According to r2SCAN+rVV10, glassy Sn20.9Zn18.6O60.5 (remark: a learned potential made the glass) has a minimum thermal conductivity κ_min at room temperature from the Cahill model of 0.94 W m⁻¹ K⁻¹, a κ_min (Cahill-Pohl, high-T limit) of 1.1 W m⁻¹ K⁻¹, a longitudinal acoustic (LA) sound velocity vLA of 5.11 km s⁻¹ and a transverse speed of sound of 2.58 km s⁻¹. According to r2SCAN+rVV10, amorphous Sn72Al28 oxide (remark: a learned potential made the glass) has a minimum thermal conductivity κ_min at room temperature from the Cahill model of 1.1 W m⁻¹ K⁻¹, a κ_min (Cahill-Pohl, high-T limit) of 1.2 W m⁻¹ K⁻¹, a longitudinal acoustic (LA) sound velocity vLA of 5.67 km s⁻¹ and a transverse speed of sound of 2.97 km s⁻¹. At the r2SCAN+rVV10 level, glassy Zr15.6Ta8.1Si5.2Y3.6O67.4 (remark: a learned potential made the glass) shows a minimum thermal conductivity κ_min at room temperature from the Cahill model of 0.94 W m⁻¹ K⁻¹, a κ_min (Cahill-Pohl, high-T limit) of 1.0 W m⁻¹ K⁻¹, a longitudinal acoustic (LA) sound velocity vLA of 5.03 km s⁻¹ and a transverse speed of sound of 2.68 km s⁻¹. According to r2SCAN+rVV10, glassy In38.1Zn2.4O59.5 (remark: a learned potential made the glass) has a minimum thermal conductivity κ_min at room temperature from the Cahill model of 0.87 W m⁻¹ K⁻¹, a κ_min (Cahill-Pohl, high-T limit) of 0.97 W m⁻¹ K⁻¹, a longitudinal acoustic (LA) sound velocity vLA of 4.92 km s⁻¹ and a transverse speed of sound of 2.45 km s⁻¹. At the r2SCAN+rVV10 level, glassy Ta24.2Bi6.1O69.7 (remark: a learned potential made the glass) shows a minimum thermal conductivity κ_min at room temperature from the Cahill model of 0.69 W m⁻¹ K⁻¹, a κ_min (Cahill-Pohl, high-T limit) of 0.73 W m⁻¹ K⁻¹, a longitudinal acoustic (LA) sound velocity vLA of 3.70 km s⁻¹ and a transverse speed of sound of 2.03 km s⁻¹. According to r2SCAN+rVV10, glassy Hf33.9Mg6.5O30.4N29.2 (remark: a learned potential made the glass) has a minimum thermal conductivity κ_min at room temperature from the Cahill model of 0.93 W m⁻¹ K⁻¹, a κ_min (Cahill-Pohl, high-T limit) of 1.0 W m⁻¹ K⁻¹, a longitudinal acoustic (LA) sound velocity vLA of 4.94 km s⁻¹ and a transverse speed of sound of 2.61 km s⁻¹. At the r2SCAN+rVV10 level, glassy Zn22.2In12.9Ga9.3O55.6 (remark: a learned potential made the glass) shows a minimum thermal conductivity κ_min at room temperature from the Cahill model of 0.92 W m⁻¹ K⁻¹, a κ_min (Cahill-Pohl, high-T limit) of 1.0 W m⁻¹ K⁻¹, a longitudinal acoustic (LA) sound velocity vLA of 4.99 km s⁻¹ and a transverse speed of sound of 2.50 km s⁻¹. According to r2SCAN+rVV10, glassy Hf30.3Al5.3O56N8.4 (remark: a learned potential made the glass) has a minimum thermal conductivity κ_min at room temperature from the Cahill model of 0.93 W m⁻¹ K⁻¹, a κ_min (Cahill-Pohl, high-T limit) of 1.0 W m⁻¹ K⁻¹, a longitudinal acoustic (LA) sound velocity vLA of 4.81 km s⁻¹ and a transverse speed of sound of 2.54 km s⁻¹. At the r2SCAN+rVV10 level, glassy Sn15.8Si10.4Zn5.4In4.3O64.2 (remark: a learned potential made the glass) shows a minimum thermal conductivity κ_min at room temperature from the Cahill model of 0.95 W m⁻¹ K⁻¹, a κ_min (Cahill-Pohl, high-T limit) of 1.1 W m⁻¹ K⁻¹, a longitudinal acoustic (LA) sound velocity vLA of 5.07 km s⁻¹ and a transverse speed of sound of 2.68 km s⁻¹. According to r2SCAN+rVV10, glassy GeAsTeSe (atomic ratio Ge:As:Te:Se = 24:10:58:8) (remark: a learned potential made the glass; its conductivities tend to be high) has a minimum thermal conductivity κ_min at room temperature from the Cahill model of 0.24 W m⁻¹ K⁻¹, a κ_min (Cahill-Pohl, high-T limit) of 0.25 W m⁻¹ K⁻¹, a longitudinal acoustic (LA) sound velocity vLA of 2.21 km s⁻¹ and a transverse speed of sound of 1.20 km s⁻¹. According to r2SCAN+rVV10, glassy PTeSe (atomic ratio P:Te:Se = 9:40:51) (remark: a learned potential made the glass; its conductivities tend to be high) has a minimum thermal conductivity κ_min at room temperature from the Cahill model of 0.24 W m⁻¹ K⁻¹, a κ_min (Cahill-Pohl, high-T limit) of 0.24 W m⁻¹ K⁻¹, a longitudinal acoustic (LA) sound velocity vLA of 2.13 km s⁻¹ and a transverse speed of sound of 1.15 km s⁻¹. At the r2SCAN+rVV10 level, glassy SiN0.429 (density 2.268 g/cm³) (remark: a learned potential made the glass) shows a minimum thermal conductivity κ_min at room temperature from the Cahill model of 1.1 W m⁻¹ K⁻¹, a κ_min (Cahill-Pohl, high-T limit) of 1.4 W m⁻¹ K⁻¹, a longitudinal acoustic (LA) sound velocity vLA of 7.72 km s⁻¹ and a transverse speed of sound of 4.68 km s⁻¹. At the r2SCAN+rVV10 level, glassy Al15.4Si11.5Mg8.8P2.7O61.6 (remark: a learned potential made the glass) shows a minimum thermal conductivity κ_min at room temperature from the Cahill model of 1.3 W m⁻¹ K⁻¹, a κ_min (Cahill-Pohl, high-T limit) of 1.6 W m⁻¹ K⁻¹, a longitudinal acoustic (LA) sound velocity vLA of 6.92 km s⁻¹ and a transverse speed of sound of 3.81 km s⁻¹. According to r2SCAN+rVV10, glassy PbGeAsSe (atomic ratio Pb:Ge:As:Se = 11.4:4.3:25.7:58.6) (remark: a learned potential made the glass; its conductivities tend to be high) has a minimum thermal conductivity κ_min at room temperature from the Cahill model of 0.27 W m⁻¹ K⁻¹, a κ_min (Cahill-Pohl, high-T limit) of 0.27 W m⁻¹ K⁻¹, a longitudinal acoustic (LA) sound velocity vLA of 2.28 km s⁻¹ and a transverse speed of sound of 1.18 km s⁻¹. According to r2SCAN+rVV10, amorphous As32Ge24Te44 (remark: a learned potential made the glass; its conductivities tend to be high) has a minimum thermal conductivity κ_min at room temperature from the Cahill model of 0.29 W m⁻¹ K⁻¹, a κ_min (Cahill-Pohl, high-T limit) of 0.29 W m⁻¹ K⁻¹, a longitudinal acoustic (LA) sound velocity vLA of 2.44 km s⁻¹ and a transverse speed of sound of 1.35 km s⁻¹. At the r2SCAN+rVV10 level, glassy Ta19.1Al9.1Bi4.2O67.6 (remark: a learned potential made the glass) shows a minimum thermal conductivity κ_min at room temperature from the Cahill model of 0.76 W m⁻¹ K⁻¹, a κ_min (Cahill-Pohl, high-T limit) of 0.81 W m⁻¹ K⁻¹, a longitudinal acoustic (LA) sound velocity vLA of 4.00 km s⁻¹ and a transverse speed of sound of 2.24 km s⁻¹. According to r2SCAN+rVV10, amorphous Si66Zr19La15 oxynitride with 35% N (remark: a learned potential made the glass) has a minimum thermal conductivity κ_min at room temperature from the Cahill model of 1.1 W m⁻¹ K⁻¹, a κ_min (Cahill-Pohl, high-T limit) of 1.3 W m⁻¹ K⁻¹, a longitudinal acoustic (LA) sound velocity vLA of 6.17 km s⁻¹ and a transverse speed of sound of 3.43 km s⁻¹. According to r2SCAN+rVV10, amorphous Zn52Ga38Si10 oxide (remark: a learned potential made the glass) has a minimum thermal conductivity κ_min at room temperature from the Cahill model of 0.98 W m⁻¹ K⁻¹, a κ_min (Cahill-Pohl, high-T limit) of 1.1 W m⁻¹ K⁻¹, a longitudinal acoustic (LA) sound velocity vLA of 5.16 km s⁻¹ and a transverse speed of sound of 2.65 km s⁻¹. At the r2SCAN+rVV10 level, glassy Hf16.5Al9.3La5.4Zr4.7O64.2 (remark: a learned potential made the glass) shows a minimum thermal conductivity κ_min at room temperature from the Cahill model of 0.98 W m⁻¹ K⁻¹, a κ_min (Cahill-Pohl, high-T limit) of 1.1 W m⁻¹ K⁻¹, a longitudinal acoustic (LA) sound velocity vLA of 5.23 km s⁻¹ and a transverse speed of sound of 2.76 km s⁻¹. According to r2SCAN+rVV10, glassy Si26.4Al14.8O26.5N32.3 (remark: a learned potential made the glass) has a minimum thermal conductivity κ_min at room temperature from the Cahill model of 1.5 W m⁻¹ K⁻¹, a κ_min (Cahill-Pohl, high-T limit) of 2.0 W m⁻¹ K⁻¹, a longitudinal acoustic (LA) sound velocity vLA of 8.64 km s⁻¹ and a transverse speed of sound of 4.94 km s⁻¹. According to r2SCAN+rVV10, amorphous Zr74Si26 oxide (remark: a learned potential made the glass) has a minimum thermal conductivity κ_min at room temperature from the Cahill model of 1.0 W m⁻¹ K⁻¹, a κ_min (Cahill-Pohl, high-T limit) of 1.2 W m⁻¹ K⁻¹, a longitudinal acoustic (LA) sound velocity vLA of 5.57 km s⁻¹ and a transverse speed of sound of 2.96 km s⁻¹. According to r2SCAN+rVV10, glassy Sn18.8Ga10.1In7.2O63.8 (remark: a learned potential made the glass) has a minimum thermal conductivity κ_min at room temperature from the Cahill model of 0.99 W m⁻¹ K⁻¹, a κ_min (Cahill-Pohl, high-T limit) of 1.1 W m⁻¹ K⁻¹, a longitudinal acoustic (LA) sound velocity vLA of 5.39 km s⁻¹ and a transverse speed of sound of 2.76 km s⁻¹. At the r2SCAN+rVV10 level, amorphous Ta56Pb29Ti8Ge7 oxide (remark: a learned potential made the glass) shows a minimum thermal conductivity κ_min at room temperature from the Cahill model of 0.63 W m⁻¹ K⁻¹, a κ_min (Cahill-Pohl, high-T limit) of 0.66 W m⁻¹ K⁻¹, a longitudinal acoustic (LA) sound velocity vLA of 3.46 km s⁻¹ and a transverse speed of sound of 1.90 km s⁻¹. According to r2SCAN+rVV10, glassy SiCOH (atomic ratio Si:C:O:H = 58:19:7:16, density 2.457 g/cm³) (remark: a learned potential made the glass) has a minimum thermal conductivity κ_min at room temperature from the Cahill model of 1.3 W m⁻¹ K⁻¹, a κ_min (Cahill-Pohl, high-T limit) of 1.8 W m⁻¹ K⁻¹, a longitudinal acoustic (LA) sound velocity vLA of 8.17 km s⁻¹ and a transverse speed of sound of 4.85 km s⁻¹.